crystal & symmetry & system & theory & remark & result \\
\hline
Ga₃AgBa & I4mm & biaxially strained by +1.6% in the (001) plane & OFR2 & doubtful & strain energy 3.673 meV atom⁻¹ \\
zinc blende BeTe & - & biaxially strained by +0.5% in the (111) plane & GFN1-xTB (tight binding) & - & strain energy 0.705 meV atom⁻¹; mean biaxial stress (tension positive) 1.045 GPa \\